Ba2Pd6SiP (R-3m) | r2SCAN meta-GGA | per-atom electron population of the occupied Ba(5p) states: 6.0 | occupied Ba 5p band center relative to the Fermi level: -13.73 eV | per-atom electron population of the occupied Pd(4d) states: 9.4 | occupied Pd 4d band center relative to the Fermi level: -3.14 eV | per-atom electron population of the occupied Si(3p) states: 3.0 | occupied Si 3p band center relative to the Fermi level: -3.48 eV
ScV4Al8 (I4/mmm) | r2SCAN meta-GGA | principal EFG component V_zz at the Sc site: 2.43 ×10²¹ V/m² | quadrupole asymmetry parameter for scandium: 0.00 | modulus of the scandium nuclear quadrupole coupling e²Qq/h: 13.0 MHz | highest-frequency Sc NQR line: 2.78 MHz | principal EFG component V_zz at the V site: -5.48 ×10²¹ V/m² | quadrupole asymmetry parameter for vanadium: 0.19
Co3Zn2 (R-3m) | r2SCAN meta-GGA | unscreened plasma energy of the conduction electrons: 4.33 eV | lowest volume plasmon energy E_p: 13.49 eV | plasmonic figure of merit −ε′/ε″ at 633 nm: 0.22 | percentage of solar radiation absorbed by an opaque slab: 35 % | fraction of daylight transmitted by a 10-nm-thick film: 18 % | spectral width of the hyperbolic regime: 0.00 eV
Ca2CdCl6 (C2/m) | r2SCAN+rVV10 | average Ca Bader charge: 1.59 e | average Cd Bader charge: 1.22 e | average Cl Bader charge: -0.73 e